Simulation summary

clean Ru(0001) surface, reaction Ru(acac)3 → Ru(acac)2* + acac* (Ru(acac)3 = tris(acetylacetonato)ruthenium) at a full inhibitor layer of acetic acid (bound by AcOH → C2H3O2* + ½ H2; 7.6 per nm²), lateral cell area: 1.57 nm² by r²SCAN+rVV10 (remark: not checked against measurements; a surface atom is drawn up, over an unknown barrier; from a constrained structure, not a true saddle) -> transition-state energy (relative to the separated reactants) 5.37 eV, activation barrier (from the adsorbed state) 5.99 eV, shift of the transition-state energy by the inhibitor (inhibited less uninhibited surface, each at its best site) 9.37 eV
clean Cu(111) surface, reaction HfCp(NMe2)3 → C11H22HfN3* + H* (by C-H scission; HfCp(NMe2)3 = (cyclopentadienyl)tris(dimethylamido)hafnium) at a full inhibitor layer of (dimethylamino)dimethyl(octyl)silane (bound by SiMe2(nOct)(NMe2) → SiC12H28N* + ½ H2; 1.3 per nm²), less one molecule per cell,, lateral cell area: 1.48 nm² by optB88-vdW//r²SCAN+rVV10 (remark: not checked against measurements) -> transition-state energy (relative to the separated reactants) -0.86 eV, activation barrier (from the adsorbed state) 0.74 eV, shift of the transition-state energy by the inhibitor (inhibited less uninhibited surface, each at its best site) -0.33 eV, reaction energy (from the separated reactants to the adsorbed products) -1.12 eV
amorphous HfO2 with 6.7 OH per nm², carrying the product of O-H* + CoCp2 → O-Co(C5H5)* + CpH, reaction Co(C5H5)* + H2 → CoH* + CpH, 1.19 nm² cell by optB88-vdW//r²SCAN+rVV10 (remark: not checked against measurements; a spin crossing wasn't calculated; its electronic state is in doubt; one patch of a glass that a learned potential made; the precursor's own reaction is doubtful; the reference surface relaxed to a lower form) -> transition-state energy (relative to the separated reactants) 1.22 eV
α-cristobalite SiO2(101) with 4.9 single silanols per nm², reaction O-H* + Ru(tmm)(CO)3 → O-Ru(CO)3(tmm·H)* (Ru(tmm)(CO)3 = tricarbonyl(trimethylenemethane)ruthenium) at a full inhibitor layer of (dimethylamino)trimethylsilane (bound by SiMe3(NMe2) + H* → SiC3H9* + C2H7N; 2.5 per nm²), less one molecule per cell,, 1.63 nm² cell by ωB97M-V//r²SCAN+rVV10 (remark: not checked against measurements) -> transition-state energy (relative to the separated reactants) 0.61 eV, activation barrier (from the adsorbed state) 1.41 eV, shift of the transition-state energy by the inhibitor (inhibited less uninhibited surface, each at its best site) -0.13 eV, reaction energy (from the separated reactants to the adsorbed products) -0.80 eV
bare W(110), reaction Hf(NMe2)4 → Hf(NMe2)3* + NMe2* (Hf(NMe2)4 = tetrakis(dimethylamido)hafnium) at a full inhibitor layer of butylsilane (bound by SiH3(nBu) → SiC4H11* + ½ H2; 4.7 per nm²), 1.48 nm² cell by r²SCAN+rVV10 (remark: not checked against measurements; from a constrained structure, not a true saddle) -> transition-state energy (relative to the separated reactants) 5.08 eV, activation barrier (from the adsorbed state) 5.70 eV, shift of the transition-state energy by the inhibitor (inhibited less uninhibited surface, each at its best site) 8.66 eV
bare TiN(100) surface, reaction [C6H6N]* + Mo(cht)(CO)3 → [C6H6N]Mo(cht)(CO)2* + CO (Mo(cht)(CO)3 = tricarbonyl(cycloheptatriene)molybdenum) at a full inhibitor layer of aniline (bound by aniline → C6H6N* + ½ H2; 4.5 per nm²), lateral cell area: 1.78 nm² by optB88-vdW//r²SCAN+rVV10 (remark: not checked against measurements; from a constrained structure, not a true saddle) -> transition-state energy (relative to the separated reactants) 4.64 eV, activation barrier (from the adsorbed state) 5.28 eV
amorphous Si3N4 with 4.3 NH2 and 4.3 NH per nm², reaction N-H* + HfCp(NMe2)3 → N-Hf(C5H5)(NMe2)2* + HNMe2 (HfCp(NMe2)3 = (cyclopentadienyl)tris(dimethylamido)hafnium), 1.16 nm² cell by rev-vdW-DF2//r²SCAN+rVV10 (remark: r2SCAN+rVV10 missed its lab check on barriers; its edge-sharing tetrahedra may be unusually reactive; one patch of a glass that a learned potential made; the slab has a lower form) -> transition-state energy (relative to the separated reactants) -0.30 eV